compound; space group; system; functional; mean-field Curie temperature from disordered spins [K]
tetragonal Fe3Co; P4/mmm; transition: Curie; PBE disordered spins, mean field; 1979